DFT results

HfCaO2F2 [R3m, #160] by DFT (PBE) → formation energy per atom -3.57 eV atom⁻¹
AlCuF4 [R-3m, #166] by DFT (PBE) → formation energy per atom -2.27 eV atom⁻¹
MgZn4CdO6 [P3m1] by DFT (PBE) → formation energy per atom -1.53 eV atom⁻¹
ZrSSe [P3m1] by PET-OMat-S+D3(BJ) (machine-learned potential) → formation energy per atom -1.51 eV atom⁻¹